First-principles data

(100) Nd$_{3}$Au$_{3}$Bi$_{4}$ surface in I$\bar{4}$3d, cubic, NdAu-terminated, with 2 Bi beneath, from the bulk band edges; HSE06 (remark: 4f levels left out); ionization potential: 4.25 eV
(211) c-zirconia surface, terminated by half a layer of ZrO$_{2}$, with ZrO$_{2}$ beneath, from the bulk band edges; HSE06; ionization potential: 7.32 eV
(010) MgSiAsP surface in Cc, monoclinic, P-terminated, with Si beneath, from the bulk band edges; r²SCAN; ionization potential: 5.50 eV
(001) cation-ordered wurtzite Zn$_{3}$WN$_{4}$ surface, terminated by 3 N, with Zn$_{3}$W beneath, from the bulk band edges; HSE06; ionization potential: 7.09 eV
(011) GaIrS surface in Pmn2$_{1}$, orthorhombic, terminated by half a layer of S, with Ga beneath, from the bulk band edges; r²SCAN; ionization potential: 5.22 eV
zirconium selenite (Zr(SeO$_{3}$)$_{2}$) in P2$_{1}$/c, monoclinic, (011) surface plane, O-terminated, with Se and O beneath, from the bulk band edges; r²SCAN; ionization potential: 8.17 eV
(110) full-Heusler Ru$_{2}$TiSi surface, Ru$_{2}$TiSi-terminated, with Ru$_{2}$TiSi beneath, from the bulk band edges; r²SCAN; ionization potential: 3.98 eV
C12H8MnN4S2 in C2/c, (110) surface, ending in 2 H (out of C3H2NS) over 2 C, C2H2, CNS, H, H, CH, C3NS (out of C3H2NS) and C, from the bulk band edges; HSE06; ionization potential: 5.34 eV